Calculated properties

compound, symmetry, system, method, remark, result
Ca3Ge2In3Pd, P-62m, -, r2SCAN+SOC, doubtful: it includes the strain energy of another functional's geometry, enthalpy of formation -0.71 eV per atom
BaI4, P-1, "(1 0 0) facet, 23.0 Å film", PBEsol, -, surface energy 0.15 J m⁻²